Computed values

CCSD(T) with measured sublimation enthalpies gives the reaction Mo(PhEt)2(g) + 16 O2(g) → Mo(s) + 16 CO2(g) + 10 H2(g) (PhEt: ethylbenzene) a reaction enthalpy at 298 K of -67.64 eV.
hybrid DFT (HSE06) gives a Sn–C defect pair (Sn_Si–C_i) in diamond cubic Si [Fd-3m, #227] (charge +1, spin 1/2, about Cs symmetry, nucleus: Si with 1 C at 1.78 Å and 3 Si at 2.31 to 2.65 Å, 1.78 Å from the atom with the most spin) (remark: sensitive to the k-mesh; rough, as it's sensitive to the k-mesh; the isotropic part lacks core polarization) an isotropic ²⁹Si hyperfine coupling a of 38.9 MHz and an axial ²⁹Si hyperfine coupling b (A∥ = a + 2b) of -0.91 MHz.
CCSD(T)//ωB97X-D3(BJ) predicts that the polar dissociation of an isolated Y(SiH3)Cl2 molecule to Y(SiH3)Cl⁺ and Cl⁻ by electron impact (remark: not checked against measurements) has a thermochemical threshold energy at 0 K of 8.27 eV.
DFT-PBEsol predicts that orthorhombic (oIII, Pca2_1) ZrO2 with 1.56% of its oxygen sites left vacant without charge compensation (Zr32O63 cell, single-domain (111) film at -2% equibiaxial strain, index 1 for the long axis and 3 for the direction of polarization with respect to fluorite) (remark: not checked against measurements) has a piezoelectric constant d33,f of a clamped film (along its normal) of -3.38 pm/V.
r2SCAN + T-matrix and Boltzmann transport predicts that C replacing N in beta-Si3N4 [P63/m, #176] (1 × 10²⁰ cm⁻³ defects of charge -1 at the N(2c) site on the C3 axis, excluding scattering by free carriers) (remark: this method missed its lab check on dopants that give free carriers; the change in the bonds probably reaches beyond the atoms calculated; this method makes the pure crystal's conductivity far too high) has a mean phonon-defect scattering rate from the mass change alone (2 THz) of 0.00063 ns⁻¹, a mean phonon-defect scattering rate from the mass change alone (3 THz) of 0.0043 ns⁻¹, a mean phonon-defect scattering rate from the mass change alone (4 THz) of 0.0088 ns⁻¹, a mean phonon-defect scattering rate from the mass change alone (6 THz) of 0.064 ns⁻¹, a mean phonon-defect scattering rate from the mass change alone (8 THz) of 0.34 ns⁻¹ and a mean phonon-defect scattering rate from the mass change alone (12 THz) of 2.9 ns⁻¹.
RPBE-D3//r2SCAN+rVV10 predicts that PCl3 on α-cristobalite SiO2(101) with 2.4 trimethylsiloxy and 2.4 OH groups per nm² (molecular adsorption, coverage 0.61 nm⁻²) (remark: not checked against measurements; distant slab atoms move, so it may depend on the cell's size; one of several forms of this termination) has an adsorption energy (negative if bound) of -0.34 eV.
r2SCAN+rVV10 predicts that the reaction [C4H10O3P]H* + HfCp(NMe2)3 → [C4H10O3P]Hf(C5H5)(NMe2)2* + HNMe2 (HfCp(NMe2)3 = (cyclopentadienyl)tris(dimethylamido)hafnium) at a full inhibitor layer of butylphosphonic acid (bound by BuPO3H2 + OH* → PC4H10O3* + H2O; 3.3 per nm²) on amorphous HfO2 surface with an OH density of 6.7 nm⁻² (cell footprint 1.19 nm²) (remark: not checked against measurements; one patch of a glass that a learned potential made) has a reaction energy (from the separated reactants to the adsorbed products) of -0.84 eV and a reaction energy (from the separated reactants to the separated products) of -0.75 eV.
rev-vdW-DF2 gives C2H6* → C2H5* + H* on the Mo/N-terminated β-Mo2N(001) surface (remark: this method missed its lab check) an activation barrier from the adsorbed reactant of 0.68 eV and an energy of the transition state relative to the gas-phase reactant of 0.34 eV.
r2SCAN+rVV10 gives a free-standing (111) film of 5 cation layers cut from polar orthorhombic (Pca21) ZrO2 (polar axis c, at +3% biaxial strain, with 1 × (OH⁻ added on the positive face and H⁺ added on the negative face) per 49 Å² cell) (remark: not checked against measurements; sensitive to the arrangement of H; the k-mesh can miss a band edge) an ionisation energy (polarization's positive face) of 6.85 eV, an ionisation energy (polarization's negative face) of 6.05 eV, an electron affinity (polarization's positive face) of 2.70 eV, an electron affinity (polarization's negative face) of 1.90 eV and a computed band gap (counting any surface states) of 4.15 eV.
DFT (r2SCAN) predicts that an interstitial Zn solute atom in hydrogen-containing amorphous silicon nitride (SiN:H, 20% H) (charge +2 e, most stable site in each amorphous cell, cell-averaged) (remark: the glass is a bond-switching model; the guest binds to a flaw of the glass in some cells) has a Bader charge of Zn of 1.17 e and a net spin moment of 0 μB.
r2SCAN-D4//ωB97X-D3(BJ) gives the gas-phase silylation PtCl2(CO)2 + Si2H6 → Pt(SiH3)Cl(CO)2 + SiH3Cl (remark: not checked against measurements; a far lower saddle may exist) a transition-state enthalpy at 298 K (relative to the separated reactants, singlet path, step 1 of 2) of 109.2 kJ/mol.
r2SCAN+rVV10 gives RuO4 adsorbed on a full inhibitor layer of benzotriazole (bound by benzotriazole → C6H4N3* + ½ H2; 5.0 per nm²) on clean (100) surface of TiN (cell footprint 1.78 nm²) (remark: not checked against measurements; it binds more strongly between the inhibitors; the adsorbed precursor is ionized, so this holds only at about one per cell) a molecular adsorption energy (negative if bound) of -0.79 eV.
LAK on r2SCAN geometries gives a Ga atom (bonded to 5 O; to 4 O without the defect; 2.37 Å from the defect) at interstitial H (charge +1; as a hydroxyl; nearest metals Ga at 2.4 Å, In at 2.6 Å, In at 2.7 Å, In at 3.0 Å and Ga at 3.3 Å) in amorphous phase of In-Ga-Zn-O with 2:2:1 cation stoichiometry (remark: such values missed their lab check; a learned potential made the glass; includes a lasting rearrangement of the glass) a quadrupole coupling C_Q of ⁷¹Ga of -15.8 MHz.
DFT-PBEsol predicts that interstitial B diffusion in rhombohedral perovskite AlLaO3 (path: the lowest for long-range travel within one plane, charge +3) (remark: rough, as the host's stress is far from linear; a rival form or path lies close; depends on the cell's size; not checked against measurements) has a lowest principal value of the saddle's elastic dipole less the ground state's orientation average (positive if it expands the crystal) of -14.9 eV, a middle principal value of the saddle's elastic dipole less the ground state's orientation average (positive if it expands the crystal) of 3.7 eV and a highest principal value of the saddle's elastic dipole less the ground state's orientation average (positive if it expands the crystal) of 26.2 eV.
r2SCAN+rVV10 predicts that tetragonal (P4mm) KNbO3(001) sandwiched between NiO2-terminated LaNiO3(001) electrodes under short-circuit conditions (KO-terminated film of 17 cation planes, cubic perovskite LaNiO3 electrodes coherently strained to the film, sharp interfaces, monodomain) (remark: not checked against measurements; sensitive to spin; carriers spilled into the film in r2SCAN+rVV10, so barriers and fields reflect a pinned band edge, not the interface) has an electric displacement field in the film's middle of 27.5 μC/cm².
LAK with a full core hole on r2SCAN geometries predicts that an O atom (neighbours Ga at 1.87 Å (which has 4 O), Ga at 1.89 Å (4 O), Zn at 1.96 Å (4 O)) in low-density amorphous InGaZnO4 (5.24 g/cm³) (defect-free quenched configuration #2, spectral broadening 1 eV, measured ZnO peak used as the energy calibration standard) (remark: not checked against measurements; a learned potential made the glass) has a peak cross-section of the O K-edge absorption (1st of 3 peaks) of 1.09 Mb, a peak cross-section of the O K-edge absorption (2nd of 3 peaks) of 0.66 Mb and a peak cross-section of the O K-edge absorption (3rd of 3 peaks) of 0.67 Mb.